Calculated properties

Within DFT (PBEsol), the (100) surface of Sc4TiSb5 [I4/mmm] (8.1 Å film) is found to have a work function φ of 4.2 eV.

Within hybrid DFT (HSE06), the (101) surface plane of ordered Mg1.5Zn0.5Au [P4/mmm] (9.4 Å thick layer) is found to have a work function φ of 3.9 eV.

Within hybrid DFT (HSE06), the (010) surface of RuNi5 [Pmmn] (3.7 Å film) is found to have a work function φ of 4.3 eV.

Within DFT (LDA), the (10-11) surface plane of SnLiAs [R-3m] (3.6 Å thick layer) is found to have a work function φ of 3.8 eV.

The (100) surface plane of Ga3NAsSb [Imm2] (3.7 Å thick layer) was studied in DFT (r2SCAN), where its work function φ equals 4.5 eV.

The (001) surface plane of VTi3O8 [Immm] (9.7 Å thick layer) was studied in DFT (PBEsol), where its work function φ equals 5.2 eV.

Within HSEsol, the (11-20) surface plane of InAg2Au [P-3m1] (9.1 Å thick layer) is found to have a work function φ of 4.3 eV.

Within hybrid DFT (HSE06), the (110) surface plane of Ga4Co5Fe [P4/mmm] (4.0 Å thick layer) (remark: doubtful) is found to have a work function φ of 4.5 eV.

Within hybrid DFT (HSE06), P substituting for S (site 3 of 5) in a sheet of Hf2Zr2S5Te3 (1 in 15) is found to have a work function φ of 5.7 eV.

The (010) surface plane of RuHfSi [Pnma] (8.1 Å thick layer) was studied in DFT (r2SCAN), where its work function φ equals 4.5 eV.

Within DFT (PBEsol), the (11-20) surface of InAu2Sb [R-3m] (10.4 Å film) (remark: doubtful: the cell's symmetry or starting geometry may have kept it from a lower structure) is found to have a work function φ of 4.6 eV.

The (101) surface of TaPt [P4/mmm] (13.8 Å film) was studied in MGGAC, where its work function φ equals 4.9 eV.

Within DFT (PBEsol), the (100) surface plane of Zr2Si [I4/mmm] (9.7 Å thick layer) is found to have a work function φ of 3.6 eV.

The (10-10) surface plane of MoNbSi [P-62m] (17.9 Å thick layer) was studied in hybrid DFT (HSE06), where its work function φ equals 4.3 eV.

The (11-20) surface plane of Sn2Ca [R-3m] (11.1 Å thick layer) was studied in DFT (PBEsol), where its work function φ equals 3.9 eV.

Within r2SCAN+SOC, the (110) surface plane of PtRh2Ir [P4/mmm] (3.8 Å thick layer) is found to have a work function φ of 5.5 eV.

The (100) surface plane of NiCuO2 [C2/m] (7.2 Å thick layer) was studied in TASK (remark: doubtful), where its work function φ equals 4.2 eV.

The (10-10) surface plane of Ta2Zr [P6_3/mmc] (4.8 Å thick layer) was studied in hybrid DFT (HSE06), where its work function φ equals 3.9 eV.

Within vdW-DF-cx, the (11-20) surface plane of SnInY [P3m1] (9.1 Å thick layer) is found to have a work function φ of 3.6 eV.

The (110) surface of Ir4Rh5Ni [P4/mmm] (3.8 Å film) was studied in DFT (r2SCAN), where its work function φ equals 5.3 eV.

The (100) surface plane of Ga3PtLa [I4mm] (4.3 Å thick layer) was studied in r2SCAN+SOC, where its work function φ equals 4.1 eV.

Within r2SCAN+SOC, the (100) surface of Pd7CuP2 [I4/mmm] (3.9 Å film) is found to have a work function φ of 4.7 eV.

Within WC, the (010) surface plane of CoZrGe [Pnma] (7.8 Å thick layer) is found to have a work function φ of 4.0 eV.

Within hybrid DFT (HSE06), the (10-10) surface plane of Al4GaFe7 [P-3m1] (10.5 Å thick layer) (remark: doubtful) is found to have a work function φ of 4.3 eV.

Within TASK, the (10-10) surface plane of BiGaTe2 [R-3m] (3.8 Å thick layer) is found to have a work function φ of 4.5 eV.

Within DFT (PBEsol), the (100) surface plane of VO [P4/nmm] (7.0 Å thick layer) is found to have a work function φ of 3.7 eV.

Within r2SCAN+SOC, the (11-20) surface plane of RhLaGe [P6_3/mmc] (4.2 Å thick layer) is found to have a work function φ of 3.7 eV.

Within DFT (r2SCAN), the (100) surface plane of PtTiSi2 [Pmn2_1] (6.0 Å thick layer) is found to have a work function φ of 4.6 eV.

Within DFT (PBEsol), the (110) surface plane of MoTiN [I4_1md] (4.4 Å thick layer) is found to have a work function φ of 3.7 eV.

The (100) surface plane of NbYSi [P4/nmm] (11.9 Å thick layer) was studied in r2SCAN+D3(BJ), where its work function φ equals 3.7 eV.

The (101) surface plane of Al4Ru5W [P4/mmm] (11.7 Å thick layer) was studied in DFT (PBEsol), where its work function φ equals 4.1 eV.

Within DFT (PBEsol), the (10-10) surface plane of Zn2IrSr [P6_3/mmc] (3.7 Å thick layer) is found to have a work function φ of 3.9 eV.